Simulation summary

cubic SrTiO3 (110) grown on rhombohedral B6As (01-12)
functional: r2SCAN+rVV10
work of separation W_sep: 2.55 J/m^2
shortest film–substrate distance: 1.44 Å
interfacial dipole shift: -1.56 eV

tetragonal Ga2Te5 (101) grown on cubic Si (110), fit 2
functional: r2SCAN+rVV10
work of separation W_sep: 1.33 J/m^2
shortest film–substrate distance: 2.41 Å
interfacial dipole shift: -0.435 eV

cubic RbCl (110) grown on tetragonal Ba2OTe (001), fit 2
functional: r2SCAN+rVV10
work of separation W_sep: 0.306 J/m^2
shortest film–substrate distance: 3.24 Å
interfacial dipole shift: -0.339 eV

monoclinic HfSe3 (001) grown on rhombohedral Ga2O3 (01-12)
functional: r2SCAN+rVV10
work of separation W_sep: 0.421 J/m^2
shortest film–substrate distance: 2.95 Å
interfacial dipole shift: -0.648 eV

Zr2Ge2SbTe (#99)
functional: r2SCAN+rVV10
remark: the crystal is unstable
exothermicity of the reaction with Mg(s): 1.20 eV per Mg atom

rhombohedral BiFeO3 (11-20) grown on rhombohedral PrAlO3 (10-14)
functional: r2SCAN+rVV10
work of separation W_sep: 2.99 J/m^2
shortest film–substrate distance: 1.88 Å
interfacial dipole shift: 0.0739 eV

ZrTaC2 (R-3m)
functional: DFT-r2SCAN
net spin moment: 0.0 Bohr magnetons per atom

MAX-phase Zr2InN (0001) grown on tetragonal Sn (110), fit 4
functional: r2SCAN+rVV10
work of separation W_sep: 3.02 J/m^2
shortest film–substrate distance: 2.89 Å
contact potential difference Φ(Zr2InN) − Φ(Sn): 0.0590 eV